compound & symmetry & method & atomic volume [Å3/atom] \\
\hline
NaScTe2 & I4/mcm & SCAN & 31.6 \\